IrRhCuSi [F-43m], Li-on-Cu substitution (LiCu), substituted fraction x = 1/8 | r2SCAN | density of electronic states g(E) within roughly 0.4 eV on either side of the Fermi level 0.370 states/eV per atom
BiSb5Se2Te7 [P3m1], neutral Sb-site vacancy (VSb) (site 5 of 5), 45-atom cell, μi = μi(pure element) | r2SCAN+D3(BJ) | E_f 1.5 eV